Simulation summary

PBE0-D3(BJ) on r2SCAN+rVV10 geometries gives one H2 molecule in SiO2 (amorphous) (lowest-energy site in one cell, centered 3.12 Å from the nearest atom of the pristine glass, shortest contact H–O 2.80 Å) (remark: not checked against measurements; a learned potential made the glass) a dissolution energy (referenced to the free gas, negative if favorable) of -0.14 eV.